{"compound": "trigonal Si₂CGe", "space_group": "P3m1", "system": "(112̄0) facet, 5.1 Å thick film", "method": "DFT-PBEsol", "E_surf [J/m²]": 0.74}
{"compound": "trigonal ordered HgS₀.₅Se₀.₅", "space_group": "P3m1", "system": "(112̄0) facet, 4.3 Å thick film", "method": "PET-MAD-S 1.6 (machine-learned potential)", "E_surf [J/m²]": 0.17}
{"compound": "wurtzite GaN", "space_group": "P6₃mc", "system": "(101̄0) facet, 5.6 Å thick film", "method": "Tersoff (force field)", "E_surf [J/m²]": 1.88}
{"compound": "wurtzite GaSb", "system": "(112̄0) facet, 6.5 Å thick film", "method": "PET-OMat-S (machine-learned potential)", "E_surf [J/m²]": 0.41}
{"compound": "β-Si₃N₄", "system": "(0001) facet, 5.8 Å thick film", "expt.": "Si3N4 (phase not stated): mean surface energy 1.8 J/m² (powder, clean, not oxidised)", "method": "PET-OMat-S (machine-learned potential)", "E_surf [J/m²]": 2.61}
{"compound": "cubic ZrPtGe", "space_group": "F4̄3m", "system": "(1 1 0) facet, 4.3 Å thick film", "method": "WC", "remark": "doubtful: it includes the strain energy of another functional's geometry", "E_surf [J/m²]": 2.02}
{"compound": "tetragonal ordered Cd₀.₈Hg₀.₂Te", "space_group": "I4̄", "system": "(1 0 0) facet, 15.4 Å thick film", "method": "RPBE", "remark": "doubtful: it includes the strain energy of another functional's geometry", "E_surf [J/m²]": 0.38}
{"compound": "Hf3WO8", "space_group": "Cmmm", "system": "(010) surface, 10.4 Å film", "method": "DFT-PBE", "E_surf [J/m²]": 0.76}
{"compound": "AlCu", "space_group": "C2/m", "system": "(100) surface, 11.3 Å film", "method": "DFT-PBEsol", "E_surf [J/m²]": 1.43}
{"compound": "tetragonal WO₃", "space_group": "P4/ncc", "system": "(1 0 0) facet, 7.9 Å thick film", "method": "PET-MAD-S 1.6 (machine-learned potential)", "E_surf [J/m²]": 0.88}
{"compound": "tetragonal SnSb", "space_group": "I4̄m2", "system": "(1 0 0) facet, 6.1 Å thick film", "method": "DFT-PBE", "E_surf [J/m²]": 0.21}
{"compound": "orthorhombic RuCuAl₂", "space_group": "Cmme", "system": "(1 1 0) facet, 8.7 Å thick film", "method": "DFT-PBE", "E_surf [J/m²]": 1.62}
{"compound": "hexagonal BaGe₃", "space_group": "P6₃/mmc", "system": "(101̄1) facet, 7.7 Å thick film", "method": "DFT-PBEsol", "E_surf [J/m²]": 0.49}
{"compound": "wurtzite MgSe", "space_group": "P63mc", "system": "(10-10) surface, 3.7 Å film", "method": "DFT-PBEsol", "E_surf [J/m²]": 0.40}
{"compound": "W2MoSi6", "space_group": "Fmmm", "system": "(010) surface, 3.9 Å film", "method": "DFT-PBE", "E_surf [J/m²]": 2.35}
{"compound": "trigonal ordered Ga₀.₅Al₀.₅N", "space_group": "P3m1", "system": "(112̄0) facet, 6.3 Å thick film", "method": "PET-MAD-S 1.6 (machine-learned potential)", "E_surf [J/m²]": 2.16}
{"compound": "monoclinic ordered PtSSe₀.₅Te₀.₅", "space_group": "Cm", "system": "(0 1 0) facet, 5.6 Å thick film", "method": "DFT-PBE", "remark": "doubtful: it includes the strain energy of another functional's geometry", "E_surf [J/m²]": 0.83}
{"compound": "orthorhombic VWMoSi₆", "space_group": "Fmm2", "system": "(1 0 0) facet, 4.5 Å thick film", "method": "DFT-PBEsol", "E_surf [J/m²]": 2.35}
{"compound": "trigonal Mo₃CrN₄", "space_group": "P3̄m1", "system": "(101̄0) facet, 4.9 Å thick film", "method": "PET-OMat-S (machine-learned potential)", "E_surf [J/m²]": 1.38}
{"compound": "orthorhombic ordered Sn₀.₅Ge₀.₅O₂", "space_group": "Pmn2₁", "system": "(1 0 0) facet, 4.6 Å thick film", "method": "rigid-ion Morse (force field)", "E_surf [J/m²]": 2.55}
{"compound": "monoclinic ScYO₃", "space_group": "C2/m", "system": "(1 0 0) facet, 11.6 Å thick film", "method": "DFT (LDA)", "remark": "doubtful: it includes the strain energy of another functional's geometry", "E_surf [J/m²]": 1.02}
{"compound": "rhombohedral Ca₂N", "space_group": "R3̄m", "system": "(112̄0) facet, 3.6 Å thick film", "method": "CHGNet 0.3.0 (machine-learned potential)", "E_surf [J/m²]": 0.42}
{"compound": "rhombohedral WMoC", "space_group": "R3m", "system": "(112̄0) facet, 6.0 Å thick film", "method": "PET-OMat-S (machine-learned potential)", "E_surf [J/m²]": 2.98}
{"compound": "delafossite PdCoO2", "space_group": "R-3m", "system": "(11-20) surface, 8.6 Å film", "method": "DFT-PBE", "E_surf [J/m²]": 1.47}